At the DFT (r2SCAN) level, AgAlPbSe₄ [I-4] shows a calculated direct band gap of 0.679 eV.